Formula  System  Method  Remark  Result
Ga$_2$O$_3$ in the amorphous state  O atom (bonded to 3 Ga; 3.68 Å from the defect) at interstitial H (charge -1; as a hydroxyl; nearest metals Ga at 2.4 Å, Ga at 2.4 Å, Ga at 2.8 Å, Ga at 3.2 Å and Ga at 3.4 Å)  r²SCAN  not checked against measurements; a learned potential made the glass; metals trap two of the electrons, and in HSE06 such forms are almost never as stable as charge +1; includes a lasting rearrangement of the glass; without the cell's charged background, about 0.2 eV higher per unit of positive charge; with the core hole its sign may differ  initial-state O 1s binding-energy shift (relative to its element's mean in the defect-free film) -0.26 eV; initial-state O 1s binding-energy shift (relative to the same atom without the defect) 0.24 eV
bare monoclinic HfO$_2$(001) substrate  ordered monolayer of the thiol C6H6S (R-SH → RS* + H*, R = phenyl, H* on a surface anion)  rev-vdW-DF2  not checked against measurements; a small difference, which magnifies errors; at one density or more, includes a rearrangement of the surface  reaction energy per added molecule (on going from 2.53 to 3.79 per nm², negative if favourable) -1.2 eV